First-principles data

TiMoN2 [Pmm2] was studied in r2SCAN (remark: doubtful), where its density of states within about 0.2 eV of the Fermi level equals 0.049 states/eV per atom.

Within PBE, AlN is found to have a hole mass (harmonic mean over directions) of 0.653 m_e, a shear modulus (Hill average) of 119.0 GPa, a Young's modulus (Hill average) of 296.6 GPa, an elastic constant C11 of 371.9 GPa and an elastic constant C12 of 129.7 GPa. In the lab, AlN (P63mc) shows a shear modulus of 137 GPa (ceramic, 298 K), a Young's modulus of 300 GPa (wurtzite, ceramic), a C11 of 410.5 GPa (single crystal, ultrasonic pulse-echo) and a C12 of 149 GPa (wurtzite, 298 K).

Sb2CoFeO6 [R3, rhombohedral] was studied in PET-OMat-S (machine-learned potential), where its shear modulus (Hill average) equals 37.51 GPa, its Young's modulus (Hill average) equals 97.05 GPa, its elastic constant C11 equals 185.0 GPa, its elastic constant C12 equals 85.44 GPa, its elastic constant C13 equals 24.60 GPa and its elastic constant C33 equals 111.8 GPa.

V6CN2 [P312, trigonal] was studied in PET-MAD-S 1.6 (machine-learned potential), where its formation energy equals -0.95 eV per atom.

A nanosheet of BiSb3Se6 (+1.5% biaxial strain in its plane) was studied in revPBE, where its calculated smallest direct gap equals 0.895 eV.

Within PBE, Zr4Hf3N7 [Immm, orthorhombic] (on the lattice of Hf3Ti4N7) is found to have a mean distance to the nearest neighbour of 2.177 Å and a mean distance from the Zr site to its 6 nearest neighbours of 2.211 Å.

InHf2C MAX phase (+3% biaxial strain in the (0001) plane) was studied in PBE, where its volume equals 18.6 Å³ per atom.

Within PET-OMAD-S (machine-learned potential), Bi3Sn2Pd3Au7 [P3m1, trigonal] is found to have a lowest optical phonon at the zone centre (negative if imaginary) of 12.02 cm⁻¹.

RbSi3VO9 [P-6c2, hexagonal] was studied in r2SCAN, where its largest spin moment on one atom equals 0.000 μB.

TaScC2 [P63/mmc, hexagonal] was studied in PET-MAD-S 1.6 (machine-learned potential), where its shear modulus (Hill average) equals 115.8 GPa, its Young's modulus (Hill average) equals 291.7 GPa, its elastic constant C11 equals 364.0 GPa, its elastic constant C12 equals 88.17 GPa, its elastic constant C13 equals 141.4 GPa and its elastic constant C33 equals 357.0 GPa.

NiPdCo [P3m1, trigonal] was studied in LDA, where its net magnetic moment equals 0.91 μB per atom.

SnZr2Hf2S10 [P-3m1, trigonal] (+0.75% biaxial strain in the (0001) plane) was studied in PBE0@PBE, where its calculated smallest direct gap equals 3.221 eV.